* freestanding (001)-oriented nonpolar Pbcn ZrO2 thin film with a thickness of 6 cation layers, top and bottom surfaces each with 1 H2O added per 28 Å², Miller indices of the 5.0 × 5.6 × 5.2 Å cell: HSE06 on r2SCAN+rVV10 geometries (remark: not checked against measurements; the Pbcn crystal isn't quite a minimum; it may have no barrier to the lower form; only metastable) energy relative to the bulk monoclinic (P21/c) phase and free H2O at 0 K 345.6 meV per cation